DFT results

Formula, Space group, Functional, Superconducting temperature by isotropic Eliashberg theory [K], experiment
LaNb3Pb intermetallic, "P4/nmm, tetragonal", isotropic Eliashberg theory in r2SCAN, 4.9, -
Lu2Rh3Ge (lutetium rhodium germanide), "R-3m, rhombohedral", isotropic Eliashberg theory in PBEsol, 1.2, -
SrIrSi (strontium iridium silicide), "P213, cubic", isotropic Eliashberg theory in PBEsol, 9.6, -
CaPt3P, P4mm, isotropic Eliashberg theory in PBEsol, 2.2, "CaPt3P (antiperovskite-based tetragonal, P4/nmm): superconducting temperature 6.6 K"
Sr2ZnSi3 (strontium zinc silicide), "Imm2, orthorhombic", isotropic Eliashberg theory in PBEsol, 0.9, -
RuPdAl2 intermetallic, "Fm-3m, cubic", isotropic Eliashberg theory in PBEsol, 0.0, -
Zr2Te (zirconium telluride), "P4/nmm, tetragonal", isotropic Eliashberg theory in PBEsol, 0.0, -
In5Sb (indium antimonide), "C2/m, monoclinic", isotropic Eliashberg theory in PBEsol, 3.4, -
fluorite-type In2Pt, -, isotropic Eliashberg theory in PBEsol, 0.0, -
Ba4AuHgSb2 (barium gold mercury antimonide), "P4/mmm, tetragonal", isotropic Eliashberg theory in PBEsol, 2.2, -
SrPt3Ga2 intermetallic, "P6/mmm, hexagonal", isotropic Eliashberg theory in PBEsol, 0.0, -
Li7B2 (lithium boride), "P-3m1, trigonal", isotropic Eliashberg theory in PBEsol, 0.4, -